Crystal	System	Theory	Remark	net Bader charge of the reacting Sn atom at the saddle point [e]	net Bader charge of the reacting O atom at the saddle point [e]	net Bader charge of the reacting Si atom at the saddle point [e]	net Bader charge of the reacting N atom at the saddle point [e]
bare rutile SnO2(110)	reaction SiMe3(NMe2) → SiMe3* + NMe2* (dissociative adsorption), 1.29 nm² slab cell	r2SCAN+rVV10	sensitive to the slab's thickness	2.50	-1.35	2.92	-1.28